Calculated properties

r2SCAN run on 4H-SiC in P63mc, F on C's site, 4H polytype, hexagonal (h) C site, charge -1, F relaxed off the site finished: fluorine–silicon separation for the 4th closest Si in the combined coordination environment of F and its unrelaxed site = 2.50 Å, F–Si bond-stretching force constant (4th closest Si atom among the neighbours of F and of its original site) = 1.4 eV/Å²